First-principles data

Q: What does WC give for trigonal tin silicide (SnSi2) (space group P3m1) (with the lattice vectors of GeSi2)?
A: The density of states N(E) averaged over approximately EF ± 0.4 eV is 0.112 states/eV per atom.

Task: estimate the r2SCAN meta-GGA result for triclinic lithium iron oxide (Li14Fe2O9) (space group P1).
Answer: net spin moment 0.32 μ_B/atom

Task: estimate the HSE06 hybrid DFT result for MnSe (space group P63/mmc).
Answer: largest single-site spin moment (m_max) 4.351 μ_B

Q: What does DFT (PBEsol) give for an ultrathin sheet of germanium diselenide (GeSe2) (+0.8% in-plane biaxial strain)?
A: The elastic strain energy is 1.462 meV atom⁻¹ and the mean in-plane 2D stress (positive = tensile) is 0.758 N/m.

Q: What does DFT (PBEsol) give for monoclinic Pt-Cu-Al compound PtCu2Al (space group C2/m) (-2% strain applied along the [100] axis)?
A: The density of states N(E) averaged over approximately EF ± 0.2 eV is 0.305 states/eV per atom and the ⟨vF⟩ is 8.328 10⁵ m/s.

Q: What does PBE+D3(BJ) give for hexagonal SbTaS2Se2 (space group P-6m2) (+1% strain applied along the [11-20] axis)?
A: The average lateral strain is -0.252 %.

Task: estimate the DFT (PBE) result for orthorhombic Mg-Sc-V-Cd compound MgSc2V2Cd (space group Cmmm) ((001)-plane biaxial strain: +2.4%) (remark: doubtful).
Answer: density of states N(E) averaged over approximately EF ± 0.2 eV 0.635 states/eV per atom

Q: What does PBE+D3(BJ) give for orthorhombic Al3B3N4P2 (space group Amm2)?
A: The density of states N(E) averaged over approximately EF ± 0.4 eV is 0.163 states/eV per atom.

Q: What does DFT (PBE) give for orthorhombic Hf2SnZrSi4O16 (space group Immm) (-3.6% biaxial strain in (001), no Poisson relaxation)?
A: The directionally averaged hole effective mass (harmonic mean) is 1.543 m0, the elastic strain energy is 48.66 meV atom⁻¹ and the mean in-plane stress σ∥ (positive = tensile) is -22.82 GPa.

Task: estimate the DFT (PBEsol) result for LaLuAl2O6 (space group I-42m) (+3% biaxial strain in the (001) plane, other dimensions held).
Answer: elastic strain energy 22.93 meV atom⁻¹ and mean in-plane stress σ∥ (positive = tensile) 11.22 GPa

Q: What does DFT (PBEsol) give for GeSi4 (space group R3m)?
A: The directionally averaged hole effective mass (harmonic mean) is 0.189 m0.

Q: What does AM05 give for rhombohedral AlBiLaScO6 (space group R3) (remark: doubtful: it includes the strain energy of another functional's geometry)?
A: The formation energy is -2.77 eV atom⁻¹.

Q: What does MACE-MPA-0 (machine-learned potential) give for In4O4SeTe (space group C2/m) (remark: without LO-TO splitting)?
A: The ω_max(Γ) is 515 1/cm.

Task: estimate the DFT (PBEsol) result for cubic manganese aluminum carbide (Mn3AlC) (space group Pm-3m).
Answer: V/N 10.6 A^3/atom

Q: What does r2SCAN0 give for tetragonal sodium orthovanadate (Na3VO4) (space group I-42m) ((001)-plane biaxial strain: +0.8%)?
A: The calculated Eg is 6.58 eV.

Task: estimate the PET-MAD-S 1.6 (machine-learned potential) result for monoclinic magnesium zinc telluride (MgZn7Te8) (space group Pm).
Answer: V/N 29.1 A^3/atom